First-principles data

* cubic molybdenum(VI) oxide: DFT (LDA) average DOS within approximately ±0.4 eV of the Fermi level 0.209 states/eV per atom
* Ni4As3Se5 (space group R3), Pd substituting for Ni (next to 3 As and 3 Se), 1 in 8: DFT-PBEsol average DOS within approximately ±0.4 eV of the Fermi level 0.525 states/eV per atom
* AlLa6Mg (space group No. 123), neutral vacancy on the Al sublattice (V_Al), 32-atom supercell: DFT-r2SCAN average DOS within approximately ±0.4 eV of the Fermi level 1.325 states/eV per atom
* CHfN2Nb2 (space group No. 164), Zr substituting for Hf (Zr_Hf), site fraction 1/4: DFT-PBE average DOS within approximately ±0.4 eV of the Fermi level 0.360 states/eV per atom
* Ba2CuHgO4 (space group No. 123), neutral interstitial O (O_i), 32-atom supercell: DFT-PBEsol (remark: doubtful) average DOS within approximately ±0.4 eV of the Fermi level 0.348 states/eV per atom
* NbSe8W3 (space group No. 25): DFT-r2SCAN average DOS within approximately ±0.4 eV of the Fermi level 0.265 states/eV per atom
* NbS4Ti (space group No. 187), neutral vacancy on the Ti sublattice (V_Ti), 24-atom supercell: PBE+D3(BJ) average DOS within approximately ±0.4 eV of the Fermi level 0.596 states/eV per atom
* O4TaTi (space group No. 31): DFT-PBE average DOS within approximately ±0.4 eV of the Fermi level 0.434 states/eV per atom, spin polarization around the Fermi energy 34.99 %, highest spin magnetic moment among all atomic sites 0.434 μ_B
* CSi5 (space group No. 156), neutral vacancy on the Si sublattice (V_Si) (site 1 of 5), 24-atom supercell: rev-vdW-DF2 (remark: doubtful) average DOS within approximately ±0.4 eV of the Fermi level 0.204 states/eV per atom
* BMg6NZn2 (space group No. 123), neutral vacancy on the B sublattice (V_B), 40-atom supercell: DFT-PBE average DOS within approximately ±0.4 eV of the Fermi level 0.355 states/eV per atom
* GaGe2SbTe5 (space group No. 156): DFT-PBE average DOS within approximately ±0.4 eV of the Fermi level 0.337 states/eV per atom
* MoTaS2Se2 (space group P3m1), neutral Se vacancy (next to 3 Ta), 24-atom cell: WC average DOS within approximately ±0.4 eV of the Fermi level 0.227 states/eV per atom
* CGaTi2 MAX phase, Pb substituting for Ga (Pb_Ga), site fraction 1/8: DFT (LDA) average DOS within approximately ±0.4 eV of the Fermi level 0.359 states/eV per atom
* As3Sn4 (space group No. 166): DFT-PBEsol average DOS within approximately ±0.4 eV of the Fermi level 0.350 states/eV per atom
* Cu (space group Fm-3m): DFT-PBEsol average DOS within approximately ±0.4 eV of the Fermi level 0.317 states/eV per atom, VRH shear modulus G 59.00 GPa, isotropic Young's modulus in the Voigt–Reuss–Hill (VRH) scheme 158.2 GPa, elastic constant C11 205.3 GPa, elastic constant C12 144.8 GPa, elastic constant C44 92.13 GPa [experiment: shear modulus = 45 GPa (291 K), Young's modulus = 124 GPa (fcc), C11 = 170.2 GPa (single crystal), C12 = 122.5 GPa (fcc, single crystal, 298 K), C44 = 75.3 GPa (fcc)]
* lautite (CuAsS) (space group Pnma), neutral S interstitial, 24-atom cell: DFT-PBEsol average DOS within approximately ±0.4 eV of the Fermi level 0.101 states/eV per atom
* AlCu2Ni (space group No. 10), with +3.6% equibiaxial strain parallel to (010) in the ordered crystal's frame: optB88-vdW average DOS within approximately ±0.4 eV of the Fermi level 0.433 states/eV per atom
* titanium trichloride (TiCl3), atomically thin sheet: DFT (LDA) average DOS within approximately ±0.4 eV of the Fermi level 0.737 states/eV per atom, spin polarization around the Fermi energy 80.93 %, highest spin magnetic moment among all atomic sites 0.752 μ_B
* indium(III) telluride (In2Te3) (space group No. 166), Bi substituting for Te (Bi_Te) (6-fold site), site fraction 1/21: PBE+D3(BJ) average DOS within approximately ±0.4 eV of the Fermi level 0.363 states/eV per atom
* ZrVH4 (space group R-3m): LAK average DOS within approximately ±0.4 eV of the Fermi level 0.313 states/eV per atom, spin polarization around the Fermi energy 21.60 %
* MoS8SnW2 (space group No. 25): DFT-PBE average DOS within approximately ±0.4 eV of the Fermi level 0.217 states/eV per atom
* HfZr3N4 (space group Pm-3m): DFT-r2SCAN average DOS within approximately ±0.4 eV of the Fermi level 0.315 states/eV per atom, ΔE_mix vs. Fm-3m HfN and Fm-3m ZrN 1.242 meV per atom
* Hf2Ta3NbN6 (space group P-6m2), Sb substituting for Nb, 1 in 4: DFT-r2SCAN average DOS within approximately ±0.4 eV of the Fermi level 0.292 states/eV per atom
* C12Li (space group No. 191): PBE+D3(BJ) average DOS within approximately ±0.4 eV of the Fermi level 0.129 states/eV per atom